Relaxed structures from a DFT study of InMe3 adsorbed on α-quartz SiO2(0001) with 9.7 F per nm²

They can include metastable forms and reference structures, such as a clean host or a free molecule. Learned potentials proposed many of the starting structures, and made any amorphous part.

A slab (C3F14H23InO70Si35), relaxed in r2SCAN+rVV10 with the first 56 atoms held:
146
Lattice="12.8783 0 0 -6.4392 11.153 0 0 0 31" pbc="T T F"
O 4.898 0.035 5
H 0.004 0.703 5.009
O 0.299 1.628 5
H 8.283 2.296 5.009
O 8.578 3.221 5
H 3.683 3.89 5.009
O 3.978 4.815 5
H -0.916 5.483 5.009
O -0.621 6.408 5
H 7.363 7.076 5.009
O 7.658 8.001 5
H 2.764 8.669 5.009
O 3.058 9.595 5
H -1.836 10.263 5.009
H 6.634 0.006 5.192
H 2.035 1.599 5.192
H 10.314 3.192 5.192
H 5.714 4.786 5.192
H 1.115 6.379 5.192
H -3.485 7.972 5.192
H 4.794 9.565 5.192
O 7.541 0.274 5.441
O 2.942 1.867 5.441
O -1.658 3.46 5.441
O 6.621 5.053 5.441
O 2.022 6.647 5.441
O -2.578 8.24 5.441
O 5.701 9.833 5.441
Si 4.106 0.968 6.098
Si -0.493 2.562 6.098
Si 7.786 4.155 6.098
Si 3.187 5.748 6.098
Si -1.413 7.341 6.098
Si 6.866 8.935 6.098
Si 2.267 10.528 6.098
O 9.677 0.513 6.697
O 5.077 2.107 6.697
O 0.478 3.7 6.697
O 8.757 5.293 6.697
O 4.157 6.887 6.697
O -0.442 8.48 6.697
O -5.042 10.073 6.697
O -0.869 1.538 7.291
O 7.41 3.131 7.291
O 2.81 4.724 7.291
O -1.789 6.317 7.291
O 6.49 7.911 7.291
O 1.891 9.504 7.291
O -2.709 11.097 7.291
Si 10.744 0.739 7.89
Si 6.144 2.333 7.89
Si 1.545 3.926 7.89
Si -3.054 5.519 7.89
Si 5.224 7.113 7.89
Si 0.625 8.706 7.89
Si -3.974 10.299 7.89
O 6.639 0.921 8.487
O 2.038 2.513 8.491
O 10.319 4.107 8.49
O 5.716 5.701 8.491
O 1.121 7.296 8.495
O -3.472 8.886 8.483
O 4.797 10.481 8.494
O 10.04 1.575 9.083
O 5.447 3.171 9.088
O 0.852 4.763 9.087
O 9.124 6.354 9.084
O 4.526 7.949 9.087
O -0.074 9.544 9.085
O -4.669 11.131 9.088
Si 1.71 1.474 9.686
Si 9.989 3.069 9.685
Si 5.397 4.666 9.691
Si 0.796 6.257 9.689
Si -3.804 7.851 9.679
Si 4.474 9.444 9.692
Si -0.127 11.04 9.685
O 4.848 0.156 10.303
O 0.237 1.724 10.289
O 8.525 3.336 10.301
O 3.933 4.932 10.315
O -0.675 6.51 10.297
O 7.608 8.125 10.287
O 3.01 9.707 10.316
O 7.404 0.085 10.86
O 2.795 1.671 10.869
O -1.8 3.256 10.864
O 6.491 4.865 10.864
O 1.882 6.454 10.873
O -2.717 8.04 10.861
O 5.565 9.637 10.868
Si 4.109 0.973 11.489
Si -0.491 2.547 11.477
Si 7.796 4.156 11.49
Si 3.191 5.75 11.497
Si -1.409 7.334 11.48
Si 6.878 8.933 11.482
Si 2.271 10.539 11.491
O 9.688 0.515 12.098
O 5.08 2.111 12.094
O 0.5 3.678 12.058
O 8.781 5.281 12.096
O 4.162 6.881 12.117
O -0.421 8.468 12.064
O -5.025 10.062 12.095
O -0.865 1.548 12.687
O 7.407 3.148 12.687
O 2.795 4.746 12.696
O -1.783 6.338 12.691
O 6.506 7.908 12.669
O 1.873 9.542 12.698
O -2.707 11.116 12.688
Si 10.809 0.655 13.248
Si 6.201 2.256 13.244
Si 1.585 3.848 13.236
Si 5.309 7.016 13.243
Si 0.649 8.675 13.245
Si -3.905 10.211 13.243
Si -2.983 5.436 13.251
F 6.767 0.842 13.635
F 5.872 5.598 13.622
F -3.329 8.801 13.635
F 4.932 10.391 13.637
F 2.148 2.452 13.683
F 10.47 4.028 13.65
F 1.221 7.274 13.715
F 10.187 1.286 14.533
F 5.573 2.883 14.528
F 0.891 4.506 14.473
F 9.256 6.068 14.527
F 4.717 7.652 14.539
F -0.055 9.326 14.476
F -4.536 10.834 14.529
H 3.573 5.187 15.322
H 2.803 9.261 15.354
H -0.867 6.856 15.772
C 3.256 5.349 16.355
In 1.78 6.941 16.435
C 2.464 9.009 16.362
H 2.852 4.41 16.734
C -0.338 6.525 16.67
H 1.682 9.709 16.653
H -0.526 5.462 16.81
H 4.148 5.61 16.926
H 3.325 9.139 17.02
H -0.759 7.076 17.512

A slab (C3F14H23InO70Si35), relaxed in r2SCAN+rVV10 with the first 56 atoms held:
146
Lattice="12.8783 0 0 -6.4392 11.153 0 0 0 31" pbc="T T F"
O 4.898 0.035 5
H 0.004 0.703 5.009
O 0.299 1.628 5
H 8.283 2.296 5.009
O 8.578 3.221 5
H 3.683 3.89 5.009
O 3.978 4.815 5
H -0.916 5.483 5.009
O -0.621 6.408 5
H 7.363 7.076 5.009
O 7.658 8.001 5
H 2.764 8.669 5.009
O 3.058 9.595 5
H -1.836 10.263 5.009
H 6.634 0.006 5.192
H 2.035 1.599 5.192
H 10.314 3.192 5.192
H 5.714 4.786 5.192
H 1.115 6.379 5.192
H -3.485 7.972 5.192
H 4.794 9.565 5.192
O 7.541 0.274 5.441
O 2.942 1.867 5.441
O -1.658 3.46 5.441
O 6.621 5.053 5.441
O 2.022 6.647 5.441
O -2.578 8.24 5.441
O 5.701 9.833 5.441
Si 4.106 0.968 6.098
Si -0.493 2.562 6.098
Si 7.786 4.155 6.098
Si 3.187 5.748 6.098
Si -1.413 7.341 6.098
Si 6.866 8.935 6.098
Si 2.267 10.528 6.098
O 9.677 0.513 6.697
O 5.077 2.107 6.697
O 0.478 3.7 6.697
O 8.757 5.293 6.697
O 4.157 6.887 6.697
O -0.442 8.48 6.697
O -5.042 10.073 6.697
O -0.869 1.538 7.291
O 7.41 3.131 7.291
O 2.81 4.724 7.291
O -1.789 6.317 7.291
O 6.49 7.911 7.291
O 1.891 9.504 7.291
O -2.709 11.097 7.291
Si 10.744 0.739 7.89
Si 6.144 2.333 7.89
Si 1.545 3.926 7.89
Si -3.054 5.519 7.89
Si 5.224 7.113 7.89
Si 0.625 8.706 7.89
Si -3.974 10.299 7.89
O 6.639 0.921 8.488
O 2.038 2.513 8.491
O 10.319 4.107 8.491
O 5.716 5.701 8.491
O 1.121 7.296 8.495
O -3.472 8.886 8.483
O 4.797 10.481 8.494
O 10.041 1.575 9.083
O 5.447 3.171 9.087
O 0.852 4.763 9.087
O 9.124 6.354 9.084
O 4.526 7.949 9.087
O -0.074 9.544 9.085
O -4.669 11.131 9.088
Si 1.711 1.474 9.686
Si 9.99 3.069 9.685
Si 5.397 4.666 9.691
Si 0.796 6.257 9.69
Si -3.803 7.851 9.68
Si 4.474 9.444 9.692
Si -0.126 11.04 9.686
O 4.849 0.155 10.305
O 0.238 1.724 10.291
O 8.525 3.335 10.302
O 3.934 4.932 10.317
O -0.675 6.51 10.299
O 7.609 8.125 10.287
O 3.011 9.706 10.316
O 7.405 0.084 10.861
O 2.796 1.67 10.869
O -1.799 3.256 10.864
O 6.492 4.864 10.863
O 1.883 6.454 10.873
O -2.717 8.039 10.861
O 5.566 9.636 10.868
Si 4.109 0.973 11.49
Si -0.49 2.546 11.478
Si 7.796 4.156 11.491
Si 3.192 5.75 11.498
Si -1.409 7.333 11.481
Si 6.878 8.932 11.482
Si 2.272 10.537 11.491
O 9.688 0.514 12.099
O 5.081 2.11 12.096
O 0.501 3.678 12.06
O 8.78 5.282 12.097
O 4.162 6.881 12.119
O -0.421 8.467 12.066
O -5.026 10.062 12.095
O -0.864 1.547 12.687
O 7.407 3.148 12.687
O 2.795 4.746 12.698
O -1.783 6.338 12.693
O 6.507 7.907 12.669
O 1.874 9.54 12.698
O -2.708 11.116 12.689
Si 10.81 0.653 13.249
Si 6.202 2.256 13.245
Si 1.585 3.848 13.237
Si 5.31 7.016 13.243
Si 0.65 8.674 13.246
Si -3.906 10.211 13.244
Si -2.983 5.435 13.251
F 6.769 0.841 13.635
F 10.47 4.026 13.648
F 5.872 5.596 13.621
F -3.33 8.801 13.636
F 4.934 10.389 13.636
F 2.15 2.451 13.682
F 1.221 7.272 13.715
F 10.189 1.284 14.534
F 5.575 2.881 14.53
F 0.891 4.503 14.475
F 9.256 6.064 14.529
F 4.72 7.651 14.541
F -0.051 9.324 14.478
F -4.538 10.834 14.529
H 3.58 5.181 15.311
H 2.808 9.262 15.351
H -0.869 6.91 15.814
C 3.263 5.341 16.345
In 1.792 6.938 16.432
C 2.478 9.005 16.36
H 2.855 4.402 16.721
C -0.325 6.526 16.681
H 1.699 9.705 16.662
H -0.519 5.457 16.767
H 4.156 5.597 16.916
H 3.345 9.13 17.011
H -0.723 7.031 17.562

A slab (C3F14H23InO70Si35), relaxed in r2SCAN+rVV10 with the first 56 atoms held:
146
Lattice="12.8783 0 0 -6.4392 11.153 0 0 0 31" pbc="T T F"
O 4.898 0.035 5
H 0.004 0.703 5.009
O 0.299 1.628 5
H 8.283 2.296 5.009
O 8.578 3.221 5
H 3.683 3.89 5.009
O 3.978 4.815 5
H -0.916 5.483 5.009
O -0.621 6.408 5
H 7.363 7.076 5.009
O 7.658 8.001 5
H 2.764 8.669 5.009
O 3.058 9.595 5
H -1.836 10.263 5.009
H 6.634 0.006 5.192
H 2.035 1.599 5.192
H 10.314 3.192 5.192
H 5.714 4.786 5.192
H 1.115 6.379 5.192
H -3.485 7.972 5.192
H 4.794 9.565 5.192
O 7.541 0.274 5.441
O 2.942 1.867 5.441
O -1.658 3.46 5.441
O 6.621 5.053 5.441
O 2.022 6.647 5.441
O -2.578 8.24 5.441
O 5.701 9.833 5.441
Si 4.106 0.968 6.098
Si -0.493 2.562 6.098
Si 7.786 4.155 6.098
Si 3.187 5.748 6.098
Si -1.413 7.341 6.098
Si 6.866 8.935 6.098
Si 2.267 10.528 6.098
O 9.677 0.513 6.697
O 5.077 2.107 6.697
O 0.478 3.7 6.697
O 8.757 5.293 6.697
O 4.157 6.887 6.697
O -0.442 8.48 6.697
O -5.042 10.073 6.697
O -0.869 1.538 7.291
O 7.41 3.131 7.291
O 2.81 4.724 7.291
O -1.789 6.317 7.291
O 6.49 7.911 7.291
O 1.891 9.504 7.291
O -2.709 11.097 7.291
Si 10.744 0.739 7.89
Si 6.144 2.333 7.89
Si 1.545 3.926 7.89
Si -3.054 5.519 7.89
Si 5.224 7.113 7.89
Si 0.625 8.706 7.89
Si -3.974 10.299 7.89
O 6.637 0.921 8.491
O 2.041 2.517 8.496
O 10.326 4.106 8.483
O 5.716 5.702 8.494
O 1.12 7.294 8.488
O -3.482 8.886 8.491
O 4.801 10.481 8.491
O 10.042 1.574 9.083
O 5.446 3.17 9.087
O 0.845 4.764 9.084
O 9.13 6.351 9.088
O 4.522 7.949 9.083
O -0.072 9.544 9.087
O -4.667 11.136 9.087
Si 1.716 1.477 9.691
Si 9.993 3.071 9.679
Si 5.394 4.664 9.691
Si 0.794 6.26 9.686
Si -3.808 7.847 9.686
Si 4.471 9.443 9.687
Si -0.122 11.039 9.691
O 4.854 0.154 10.316
O 0.244 1.73 10.299
O 8.526 3.345 10.285
O 3.93 4.927 10.315
O -0.671 6.529 10.304
O 7.597 8.095 10.29
O 3.007 9.709 10.304
O 7.411 0.085 10.864
O 2.801 1.672 10.876
O -1.8 3.258 10.862
O 6.484 4.857 10.868
O 1.886 6.457 10.862
O -2.724 8.044 10.869
O 5.561 9.629 10.865
Si 4.112 0.97 11.498
Si -0.491 2.554 11.481
Si 7.797 4.153 11.482
Si 3.191 5.756 11.492
Si -1.41 7.346 11.49
Si 6.87 8.918 11.478
Si 2.277 10.531 11.492
O 9.7 0.504 12.098
O 5.081 2.102 12.119
O 0.494 3.691 12.063
O 8.773 5.282 12.094
O 4.169 6.885 12.102
O -0.438 8.483 12.095
O -5.014 10.047 12.059
O -0.863 1.56 12.694
O 7.426 3.127 12.669
O 2.792 4.756 12.696
O -1.788 6.336 12.689
O 6.494 7.92 12.688
O 1.887 9.525 12.689
O -2.721 11.118 12.698
Si 6.229 2.237 13.244
Si 1.559 3.903 13.247
Si -2.986 5.431 13.243
Si 0.682 8.631 13.246
Si -3.927 10.213 13.234
Si 10.814 0.659 13.253
Si 5.291 7.026 13.251
F 6.79 0.818 13.624
F 10.468 4.022 13.637
F 5.855 5.61 13.639
F 1.251 7.218 13.637
F 2.119 2.501 13.732
F -3.357 8.815 13.671
F 4.951 10.404 13.653
F 10.175 1.289 14.53
F 5.639 2.874 14.541
F 0.855 4.57 14.468
F 9.26 6.055 14.528
F 4.67 7.658 14.535
F 0.051 9.257 14.529
F -4.618 10.86 14.477
H 4.462 0.448 15.344
H 3.73 4.519 15.311
H 0.281 0.905 16.242
H -0.035 2.658 16.28
C 3.4 4.286 16.327
C 4.135 0.614 16.373
In 2.684 2.23 16.436
H 2.632 5.002 16.617
C 0.563 1.85 16.706
H -2.728 10.834 16.748
H 5.024 0.862 16.954
H 4.272 4.413 16.972
H 0.322 1.786 17.769

The free adsorbate (C3H9In), relaxed in r2SCAN+rVV10:
13
C3H9In
In -0.006 -0.007 0.003
C 0.672 2.051 -0.083
H 1.319 2.201 -0.948
H 1.26 2.28 0.808
H -0.16 2.753 -0.138
C -2.12 -0.442 0.221
H -2.695 0.088 -0.54
H -2.466 -0.09 1.195
H -2.328 -1.508 0.143
C 1.443 -1.616 -0.135
H 1.497 -1.961 -1.17
H 2.437 -1.285 0.162
H 1.147 -2.464 0.482
